Simulation summary

We ran PET-MAD-S 1.6 (machine-learned potential) on ZrAl7 (No. 225) and found that its shear modulus (Hill average) is 47.23 GPa, its Young's modulus (Hill average) is 119.1 GPa, its elastic constant C11 is 126.2 GPa, its elastic constant C12 is 61.48 GPa, its elastic constant C44 is 60.87 GPa and its Poisson's ratio (Hill average) is 0.261.

We ran SevenNet-l3i5 (machine-learned potential) on ordered In0.25Ga0.5Al0.25 (No. 47) (remark: doubtful: it relaxed to a cell whose proportions differ from the given one's by over 8%) and found that its shear modulus (Hill average) is 6.16 GPa, its Young's modulus (Hill average) is 17.73 GPa, its Poisson's ratio (Hill average) is 0.440, its longitudinal speed of sound in a polycrystal is 3.194 km/s, its transverse speed of sound in a polycrystal is 1.044 km/s and its elastic Debye temperature is 128.9 K.

When Rb2AuH5 (I4mm) is calculated with PET-OMAD-S (machine-learned potential), the shear modulus (Hill average) is 5.84 GPa, the Young's modulus (Hill average) is 15.09 GPa, the elastic constant C11 is 19.67 GPa, the elastic constant C12 is 7.88 GPa, the elastic constant C13 is 8.60 GPa and the elastic constant C33 is 19.93 GPa.

When LaSeCl (No. 216) is calculated with vdW-DF-C09, the shear modulus (Hill average) is 18.79 GPa, the Young's modulus (Hill average) is 51.24 GPa, the elastic constant C11 is 114.3 GPa, the elastic constant C12 is 36.62 GPa and the elastic constant C44 is 11.01 GPa.